Computed values

Q: What does r2SCAN+rVV10 give for Ba2Au2SbAs (space group No. 187)?
A: The computed VBM–CBM gap is 0.0 eV.

Q: What does DFT-r2SCAN give for TiNbCrMn (space group No. 216)?
A: The imaginary dielectric function ε2 (interband only) at 0.5 eV is 38, the imaginary dielectric function ε2 (interband only) at 0.75 eV is 16, the imaginary dielectric function ε2 (interband only) at 1 eV is 12, the imaginary dielectric function ε2 (interband only) at 1.25 eV is 15, the imaginary dielectric function ε2 (interband only) at 1.5 eV is 20 and the imaginary dielectric function ε2 (interband only) at 2 eV is 29.

Q: What does r2SCAN+rVV10 give for CsRbTlSb (space group No. 44)?
A: The mean net atomic charge of Cs from Bader analysis is 0.67 e, the mean net atomic charge of Rb from Bader analysis is 0.73 e, the mean net atomic charge of Tl from Bader analysis is -0.25 e and the mean net atomic charge of Sb from Bader analysis is -1.14 e.

Task: estimate the r2SCAN+U+rVV10 result for Tl3WBr2Cl6 (space group No. 2).
Answer: net magnetization 0.032 T

Q: What does DFT-HSE06 give for Sr6YFe(BO3)6 (space group No. 148)?
A: The computed Eg (direct) is 4.00 eV.

Q: What does r2SCAN+U give for K2MnSi3O8 (space group No. 1)?
A: The electron density-of-states effective mass is 0.31 m_e, the NC (300 K) is 4.4e+18 per cm³, the spacing of the two lowest conduction bands in the spin channel of the CBM is 2.95 eV, the separation between the spin-up and spin-down conduction band minima is 0.19 eV, the mh is 11 m_e and the DOS effective mass m*_DOS (holes) is 6.5 m_e.

Q: What does DFT-r2SCAN give for Hf3Ni2Pt2As4 (space group Pm)?
A: The bulk modulus B is 127 GPa.

Task: estimate the DFT-HSE06 result for NaLiCeCl6 (space group P-31c).
Answer: computed VBM–CBM gap 3.2 eV

Q: What does DFT-r2SCAN give for FeCo2AlC (space group No. 123)?
A: The CIELAB lightness L* is 74, the colour parameter a* is 0.00, the yellowness (b*) is 6 and the C* is 7.

Task: estimate the r2SCAN+rVV10 result for K2Ge3Te5 (space group No. 12).
Answer: effective mass of electrons 0.29 m_e

Task: estimate the DFT-r2SCAN result for the 99Ru Mössbauer effect in ScRuRhIn (space group No. 47).
Answer: δ(Ru) relative to metallic Ru -0.52 mm/s, ruthenium nuclear quadrupole coupling e²Qq 0.29 mm/s, Vzz(Ru) 3.69 ×10²¹ V/m² and (Vxx − Vyy)/Vzz at the Ru site 0.49

Q: What does DFT-HSE06 give for Na2TlCrBr6 (space group R3)?
A: The computed Eg (direct) is 2.55 eV and the computed band gap in the presence of spin-orbit coupling is 2.37 eV.